Calculated properties

* amorphous mixed oxide of indium, gallium and zinc in the atomic proportions 1:2:1, Zn atom (bonded to 4 O; to 5 O without the defect; 3.99 Å from the defect) at an O vacancy (charge +2; the missing O was bonded to 1 In and 2 Ga; nearest metals Ga at 2.1 Å, In at 2.4 Å, Ga at 2.5 Å, Ga at 3.2 Å and Ga at 3.4 Å): r²SCAN (remark: not checked against measurements; a learned potential made the glass; without the cell's charged background, about 0.2 eV higher per unit of positive charge; with the core hole its sign may differ) Zn 1s binding energy shift in the initial-state approximation, relative to the Zn mean in the pristine film 0.39 eV, change in the atom's initial-state Zn 1s binding energy on introducing the defect 0.10 eV
* a 5-layer stack of MoS2 in AbA BcB CbC BaB AbA stacking, sites lettered from the bottom, anions in capitals: rev-vdW-DF2 with spin-orbit coupling (remark: not checked against measurements) valence band maximum at the Γ point with respect to the top-surface vacuum level -5.573 eV, layer-projected weight of the valence band maximum (VBM) on layer 1 from the bottom 2 %, layer-projected weight of the valence band maximum (VBM) on layer 2 from the bottom 14 %, layer-projected weight of the valence band maximum (VBM) on layer 3 from the bottom 34 %, layer-projected weight of the valence band maximum (VBM) on layer 4 from the bottom 40 %, layer-projected weight of the valence band maximum (VBM) on layer 5 from the bottom 10 %
* surface dissociation step BBB* + * → B2* + B* on Al/Sc-terminated Al3Sc(111): r2SCAN+rVV10//rev-vdW-DF2 (remark: the same calculation in rev-vdW-DF2 missed its lab check; the surface itself rearranges) activation energy from the adsorbed reactant 1.01 eV
* hydroxylated m-HfO2(-111) slab with 2.3 singly coordinated and 2.3 bridge-bonded OH groups per nm² of surface, surface O atom (bonded to 3 Hf, and to Hf of the adsorbate; 1.2 Å below the adsorbate-free surface's top heavy atom) beside the adsorbed product of the step (O)2Hf(NMe2)2* + H2O → (O)2Hf(NMe2)(OH)* + HNMe2 (earlier: Hf(NMe2)4 binds at O-H and loses NMe2 as HNMe2, then the grafted group loses NMe2 as HNMe2 to another O-H), surface coverage 0.76 nm⁻²: HSE06 ΔSCF on r2SCAN+rVV10 geometries (remark: its lab check passed, but had no case like this; the product may have lower forms) O 1s binding energy (referenced to the vacuum level of the adsorbate-free surface, calibrated to one measured line) 535.17 eV, O 1s chemical shift referenced to the substrate's own O 1s line -0.03 eV
* two-atom system of uncharged Si and Te in free space, head-on impact, CM-frame energies, lowest electronic state obtained: scalar-relativistic Hartree-Fock (remark: not checked against measurements) distance of closest approach at 1000 eV 0.559 angstrom, distance of closest approach at 3000 eV 0.3757 angstrom
* third transition state in the aqueous cleavage of the Si-N bond of Si(NHSiH3)2(OH)-NHSiH3 (a cluster model of silicon nitride) by water (helped by F⁻), 3 further explicit waters, etchant at 1 mol/L, associative path; at this point: Si-N breaks: ωB97M-V/SMD//B3LYP-D4 Wiberg bond index of the Si–N bond to the leaving group 0.21, q_IAO(central Si) 1.78 e, net atomic charge of the leaving N from IAO population analysis -0.98 e
* amorphous SiO2 with 4.1 OH per nm², band of the bend of OH bonded to Si (mixed with the Si-O stretch of OH bonded to Si; motion of the slab's own bonds; the 4th highest in wavenumber of 4 such; one mode per cell) at the reacting site before the step O-H* + SiMe2(NMe2)2 → O-SiMe(NMe2)2* + CH4, 1.5 nm² cell: rev-vdW-DF2 (remark: not checked against measurements; one small patch, and a learned potential made the glass; less sure, as it couples to atoms that were held) IR intensity per cell from the dynamic dipole normal to the surface 15 km/mol
* amorphous mixed oxide of indium, gallium and zinc in the atomic proportions 1:1:2, H atom (neighbours Zn at 1.72 Å (which has 3 O), In at 2.06 Å (4 O), In at 2.28 Å (5 O); nearest O at 2.63 and 2.79 Å) at an O vacancy holding two H (charge +2; as one H on metal and a hydroxyl; the missing O was bonded to 3 In and 1 Zn; nearest metals Zn at 1.9 Å, In at 2.0 Å, In at 2.3 Å, In at 2.9 Å and Zn at 3.7 Å): HSE06 on r2SCAN geometries (remark: such values missed their lab check, which had only other elements; a learned potential made the glass) ²H NMR quadrupolar coupling parameter C_Q -0.034 MHz, ηQ 0.85
* Cl-terminated Ge(100)-(2×1) (one Cl per dimer atom), band of the Ge-Cl stretch of Cl bonded to Ge (mixed with the motion of the slab's own bonds; 8 modes per cell), supercell cross-section 1.3 nm²: rev-vdW-DF2 ω_harm (intensity-weighted mean) 396 1/cm
* amorphous mixed oxide of indium, gallium and zinc in the atomic proportions 3:1:2, O atom (of a hydroxyl; neighbours In at 2.13 Å (which has 5 O), In at 2.16 Å (6 O); H at 0.973 Å; 0.97 Å from the defect) at interstitial H (charge +1; as a hydroxyl; nearest metals In at 2.6 Å, In at 2.7 Å, Ga at 2.9 Å, In at 3.0 Å and Ga at 3.1 Å): r2SCAN ΔSCF (remark: a learned potential made the glass; without the cell's charged background, about 0.2 eV higher per unit of positive charge) core-electron binding energy shift ΔCEBE of O 1s from the O mean in the defect-free film 1.82 eV
* H3PO4-assisted hydrolysis of the Si–N bond in the silicon nitride cluster model Si(NHSiH3)F2-NHSiH3 in aqueous solution, associative pathway, 3 additional explicit waters, etchant concentration 1 mol/L: PBE0-D3(BJ)/SMD//B3LYP-D4 (remark: this method missed its lab check) Gibbs free energy of the reactant complex relative to the separated reactants at 25 °C 21.8 kJ mol⁻¹, Gibbs free energy change at 25 °C from the separated reactants to transition state 1 (Si-O bond-forming step) 35.3 kJ mol⁻¹, G(first intermediate, adduct) − G(separated reactants) at 25 °C 24.7 kJ mol⁻¹, free energy of the second transition state (2 hydrogen transfers) with respect to the isolated reactants at 25 °C 24.4 kJ mol⁻¹, Gibbs free energy of the second intermediate (adduct) relative to the separated reactants at 25 °C 2.9 kJ mol⁻¹, relative Gibbs energy of the third transition state (hydrogen transfer, 25 °C, separated reactants = 0) 32.4 kJ mol⁻¹
* pristine InP(110), reaction AsH3(g) → AsH2* + H* (dissociative adsorption; AsH2 goes to the In atom and H to the P atom) at two bonded surface atoms (bare In and bare P), slab area 1.47 nm² per cell: r2SCAN+rVV10 product bond length r(As–In) for the newly formed bond 2.62 angstrom, product bond length r(H–P) for the newly formed bond 1.42 angstrom
* amorphous mixed oxide of indium, gallium and zinc in the atomic proportions 1:1:4, O atom (neighbours Ga at 1.90 Å (which has 5 O), In at 2.10 Å (6 O), Zn at 2.11 Å (4 O), Zn at 2.20 Å (4 O); 2.79 Å from the defect) at an O vacancy (charge 0; the missing O was bonded to 1 Ga and 3 Zn; nearest metals Zn at 1.5 Å, Ga at 1.6 Å, Zn at 2.2 Å, Zn at 2.6 Å and Zn at 2.8 Å), broadened by 1 eV, energy scale aligned to the experimental peak of ZnO: r2SCAN with a full core hole (remark: such values missed their lab check; a learned potential made the glass; includes a lasting rearrangement of the glass) oxygen K-edge XAS onset (0.25 Mb cross-section threshold) 532.05 eV, normalized first moment of the O K-edge XAS spectrum over 528–548 eV 538.75 eV, photon energy of the 1st of 3 absorption maxima at the oxygen K edge 533.6 eV, absorption peak position E_peak at the O K edge (peak 2 of 3) 540.5 eV, oxygen K-edge NEXAFS peak position (3rd peak out of 3) 545.7 eV
* the gas-phase dissociative ionization e⁻ + SnH2F → SnHF⁺ + H + 2 e⁻: r2SCAN-D4//ωB97X-D3(BJ) (remark: not checked against measurements) thermodynamic threshold energy at 0 K 10.87 eV
* solid C4H14N2Si2 (SMILES CN(C)N1[SiH2]CC[SiH2]1), crystalline molecular solid, P21/c symmetry, primitive-cell Z = 4: r2SCAN+rVV10//rev-vdW-DF2 (remark: the same calculation in rev-vdW-DF2 missed its lab check on differences between like compounds) E_sub (no ZPE or thermal corrections) 76.1 kJ mol⁻¹, sublimation enthalpy ΔH_sub at 298 K 71.4 kJ mol⁻¹
* Mo(110), with half a layer of O in threefold hollows (2×1), O atom (in O4Ru; bonded to Ru, and to 3 Mo of the surface; one of 2 alike) of reacted RuO4 (split into O3Ru (on Mo) and O (on Mo)), coverage 0.89 per nm²: r2SCAN ΔSCF on r2SCAN+rVV10 geometries (remark: not checked against measurements; other products may be lower) ΔBE(O 1s) vs. O bonded to Ru in RuO4(g) (adsorbate-free surface work function Φ added) -4.11 eV, ΔBE_initial(O 1s) vs. O bonded to Ru in RuO4(g), with Φ of the adsorbate-free surface added -1.02 eV, final-state relaxation contribution to the O 1s chemical shift from oxygen bonded to ruthenium in the free RuO4 molecule, vacuum-referenced by adding the adsorbate-free surface's work function -3.09 eV
* F at a subsurface interstitial site of Si-terminated tetragonal MoSi2(112), least tightly bound of 4 adsorbed F per cell (4.8 per nm²), incorporated at its most favorable site 2.15 to 4.3 Å into the slab, with the others kept on the surface: BEEF-vdW on rescaled rev-vdW-DF2 geometries (remark: the same calculation in rev-vdW-DF2 missed its lab check on pure metals; metastable, as a structure with a displaced host atom lies lower) E − E(F on surface) 5.78 eV
* theta-alumina, Al vacancy adjacent to an O vacancy, charge +1, spin 1, on the Al site with 4 O at a mean 1.77 Å and the O site with 3 Al at a mean 1.83 Å, about C1 symmetry, nucleus: Al with 4 O at 1.76 to 1.79 Å, 6.04 Å from the atom with the most spin: PBEsol on HSE06 geometries aluminum-27 nuclear quadrupole coupling eQV_zz/h -6.33 MHz, net spin within the atom's Voronoi cell -0.001 electrons
* Mo(HBr)(NH)Br on Mo/N-terminated β-Mo2N(001): RPBE//rev-vdW-DF2 (remark: the same calculation in rev-vdW-DF2 missed its lab check; the program warned about an electronic state) formation energy referenced to solid Mo and gas-phase HBr, NH3 and H2 -0.89 eV
* low-density amorphous InGaZnO4 (mass density 5.53 g/cm³) containing an H_i defect, site mean: HSE (remark: a learned potential made the glass; not checked against measurements; only 11 of 32 sites gave a value; in r2SCAN it would probably ionise first at some sites; a larger cell would probably lower r2SCAN's barrier at some sites) minimum barrier for a single hop converting M–H to hydroxyl, q = -1 1.10 eV
* Ti5Si3 (pentatitanium trisilicide) [P63/mcm, #193], Mo incorporated on the Si sublattice: RPBE on r2SCAN geometries (remark: not checked against measurements) solution energy of Mo relative to bulk Mo and bulk Si 2.96 eV
* a-InZnO (In:Zn = 1:5), H atom (neighbours Zn at 1.73 Å (which has 4 O), Zn at 1.76 Å (4 O); nearest O at 2.44 and 2.47 Å) at interstitial H (charge 0; as H on metal; nearest metals Zn at 1.7 Å, Zn at 1.8 Å, Zn at 2.9 Å, Zn at 3.2 Å and Zn at 3.2 Å): HSE06 on r2SCAN geometries (remark: a learned potential made the glass; this form is never the stable one in HSE06) s contribution to the local spin moment in the PAW sphere 0.188 electrons
* N(CH3)2 adlayer on the Sc/Si-terminated ScSi(010) surface (c < a < b), cell cross-section 1.16 nm^2: r2SCAN+rVV10//rev-vdW-DF2 (remark: not checked against measurements) adlayer formation energy per adsorbate at 0.9 nm⁻², from CH4(g), NH3(g) and H2(g) 0.93 eV, adlayer formation energy per adsorbate at 1.7 nm⁻², from CH4(g), NH3(g) and H2(g) 0.93 eV, adlayer formation energy per adsorbate at 2.6 nm⁻², from CH4(g), NH3(g) and H2(g) 0.93 eV, adlayer formation energy per adsorbate at 3.4 nm⁻², from CH4(g), NH3(g) and H2(g) 0.93 eV, adlayer formation energy per adsorbate at 5.2 nm⁻², from CH4(g), NH3(g) and H2(g) 1.00 eV
* a-InGaO (In:Ga = 1:2), hydroxyl's H at interstitial H (charge +1): r²SCAN (remark: such values missed their lab check, which had only other elements; a learned potential made the glass; some sites include a lasting rearrangement of the glass) mean magnitude of the ²H quadrupolar coupling constant C_Q over 8 sites 0.224 MHz, minimum magnitude of the ²H quadrupolar coupling constant C_Q over 8 sites 0.161 MHz, ²H C_Q magnitude (max. of 8 sites) 0.288 MHz, 1σ variation over 8 sites in the unsigned ²H NMR quadrupolar coupling C_Q 0.042 MHz